Computed values

With rev-vdW-DF2//r2SCAN+rVV10, we obtain for a neutral Ga atom on In's site in clean (101̄0) surface of InN (1.61 nm² cell) (remark: r2SCAN+rVV10 missed its lab check) an energy change on moving the atom from the sixth layer to the top layer of -0.20 eV, a segregation energy, 6th atomic layer → 2nd atomic layer (negative = favourable) of -0.20 eV, a total-energy difference E_3rd layer − E_6th layer of 0.01 eV and a fourth-layer segregation energy, referenced to the sixth layer, negative if favourable of -0.02 eV.